Simulation summary

## KAuTe2 [#127]
r2SCAN+rVV10 results
Au NQCC (absolute value): 351 MHz
highest pure quadrupole resonance frequency of gold: 178 MHz

## Mg2TaVO6 [#146]
r2SCAN+SOC results
anisotropy energy E_ani: 0.029 meV per magnetic atom

## hexagonal GST, mobile electrons
r2SCAN+SOC results
remark: The undoped crystal's own electrons and holes change the coefficient by 10 μV/K or more up to 10¹⁹ per cm³ at 300 K, up to 10²⁰ at 600 K and up to 10²¹ at 900 K, and the second set's often at heavier doping and lower temperature too. Those values, of which some even have their sign reversed, hang on the gap, and on giving electrons and holes the same relaxation time. r2SCAN usually makes a gap too narrow
peak thermoelectric power factor per relaxation time at 600 K: 43 ×10¹⁰ W/(m K² s)
peak thermoelectric power factor per relaxation time at 900 K: 56 ×10¹⁰ W/(m K² s)

## SnSe0.375Te0.625 [#62], disordered solid solution
HSE results
computed bandgap bowing coefficient b: 0.05 eV

## NbO2 (100)/PbSe (110)
r2SCAN+rVV10 results
interfacial dipole energy: -0.03 eV

## TaN on CdZnTe2(001)
r²SCAN results
interfacial energy σ: 0.86 J/m2

## Hf2CoIr [#123]
r2SCAN+SOC results
orbital magnetic moment of iridium with spins along c: 0.013 Bohr magnetons
Ir orbital magnetic moment (spin quantization axis along a): 0.007 Bohr magnetons

## sodium trichloride [#62], holes in the valence band
HSE06+SOC results
remark: The holes are so heavy that they may hop rather than move in bands, which the calculation assumes
300 K Seebeck coefficient when doped to 1e+18 carriers per cubic centimeter: 758 uV/K
300 K Seebeck coefficient when doped to 1e+19 carriers per cubic centimeter: 560 uV/K
300 K Seebeck coefficient when doped to 1e+20 carriers per cubic centimeter: 363 uV/K
300 K Seebeck coefficient when doped to 1e+21 carriers per cubic centimeter: 178 uV/K

## Al4SiO8 [#12], Co-for-Al substitution (Co_Al), 4i, frac. coords. 0.24 0 0.64, growth conditions minimizing the defect's E_form
r2SCAN with HSE06 band edges results
defect formation energy of the +1 charge state for EF at the valence band edge: -0.73 eV
defect formation energy of the 0 charge state for EF at the valence band edge: 0.41 eV

## Ca3BiP [Pnma]
r2SCAN+rVV10 and r2SCAN results
polaron effective mass m*p (electron): 0.24 mₑ
m* (hole polaron): 0.58 mₑ

## V4MoMn [#123]
r2SCAN+SOC results
orbital magnetic moment of manganese with spins along c: 0.010 Bohr magnetons
Mn orbital magnetic moment (spin quantization axis along a): 0.009 Bohr magnetons

## VRh3 (100)/InP (100)
r2SCAN+rVV10 results
interfacial dipole energy: -0.25 eV

## HfSiNO glass (atomic ratio Hf:Si:N:O = 18.2:18.2:18.2:45.5), Se-for-O substitution (Se_O), arithmetic mean over sites
HSE results
remark: this method failed its lab check in oxides; a learned potential made the glass; the carrier often lies away from the defect
acceptor level (0/-1) above Ev: 3.84 eV
acceptor level (0/-1) below Ec: 0.55 eV

## CrMnRuGe [#119]
r²SCAN results
ρλ along the worst axis: 21.6 ×10⁻¹⁶ Ω m²
transport spin polarization Pt: -15 %

## OsSbSe [#14], 189Os Mössbauer parameters
r²SCAN results
Os quadrupole interaction eQV_zz: -9.23 mm/s
electric field gradient (EFG) Vzz at osmium nuclei: -13.0 ×10²¹ V/m²
ηQ(Os): 0.13

## NbO(AsO4) [P4/n], W on Nb's site, in the growth that favours it most
r2SCAN with HSE06 band edges results
remark: further charges may be stable
defect formation energy of the +1 charge state for EF at the valence band edge: -2.70 eV
defect formation energy of the 0 charge state for EF at the valence band edge: 1.05 eV
defect formation energy of the -1 charge state for EF at the valence band edge: 4.72 eV